Simulation summary

Compound & Symmetry & System & Method & Average volume per atom [A^3/atom] \\
\hline
Mn3CoSn8 & P422 & - & HSE06 & 22 \\
BeZn4S3Te2 & R3m & +1% biaxial strain in the (10-10) plane & HSE06 & 23 \\
RbNa2H2F & I4/mmm & - & r2SCAN & 18 \\
Mg2Zn5O7 & R3m & - & PET-MAD-S 1.6 (machine-learned potential) & 12 \\